Computed values

r²SCAN+rVV10 gives Bi2SnSe4 (space group Cmcm) an enthalpy of formation of -0.41 eV atom⁻¹. DFT (r2SCAN) predicts that Pt9Mn2Sb (space group P4/mmm) has an enthalpy of formation of -0.41 eV atom⁻¹. DFT (r2SCAN) gives InCuPd (space group I4mm) an enthalpy of formation of -0.28 eV atom⁻¹. DFT (r2SCAN) gives In3Pt2PdY2Gd (space group Amm2) an enthalpy of formation of -1.06 eV atom⁻¹. r²SCAN+U gives CrGaAg2O4 (space group P-3m1) an enthalpy of formation of -1.57 eV atom⁻¹. r²SCAN+rVV10 gives SnTlSbBr6 (space group P42nm) an enthalpy of formation of -0.72 eV atom⁻¹. r²SCAN+rVV10 predicts that MgB2F8 (space group C2/c) has an enthalpy of formation of -3.25 eV atom⁻¹. r²SCAN+rVV10 predicts that C5H9N2O8Tm (space group C2221) has an enthalpy of formation of -1.10 eV atom⁻¹. DFT (r2SCAN) predicts that LiRaAgAs2 (space group I-4m2) has an enthalpy of formation of -0.76 eV atom⁻¹. r²SCAN+U predicts that MgFeO5P (space group Cc) has an enthalpy of formation of -2.44 eV atom⁻¹. r²SCAN+U gives MgMn(SeO4)2 (space group I-4m2) an enthalpy of formation of -1.42 eV atom⁻¹. DFT (r2SCAN) gives Ti2RhPdCu2Al2 (space group P-4m2) an enthalpy of formation of -0.62 eV atom⁻¹.